Calculated properties

Task: estimate the r2SCAN+rVV10 result for hexagonal Mg1 Mn1 Te3 V1 (space group P6̄c2).
Answer: density 5.84 g/cm³, energy above competing phases 27 meV/atom and cohesive energy 3.67 eV/atom